Simulation summary

At the HISS level, tin at the gallium position (13-fold site) in Co2Ga4RuY in R-3m (substituted fraction x = 1/16) shows a density of states within about 0.4 eV of the Fermi energy of 0.302 states/eV per atom.
According to GGA-PBEsol, the (100) face of ordered Hg0.75Zn0.25Se in I-42m (15.0 Å thin film) has an ionization energy of 5.9 eV.